TaFeTe<sub>2</sub> (No. 156), sheet, 2-layer stack by PBEsol+SOC => calculated band gap 0.00 eV
Sc<sub>2</sub>Rh<sub>3</sub>Ga (No. 164), (10-10) surface plane, 11.4 Å thick film by vdW-DF2 => calculated band gap 0.00 eV
ordered RbInSe<sub>1.5</sub>S<sub>0.5</sub> (No. 6) by HSE06 => calculated band gap 2.04 eV
PtCuAl (F-43m) by r2SCAN => calculated band gap 0.00 eV